Ba<sub>2</sub>La<sub>2</sub>Se<sub>5</sub> (Cmce) by r2SCAN+rVV10 -> ΔH<sub>f</sub> -2.4 eV atom⁻¹
CrP<sub>2</sub>Se<sub>6</sub> (R3) by r2SCAN+rVV10 -> ΔH<sub>f</sub> -0.3 eV atom⁻¹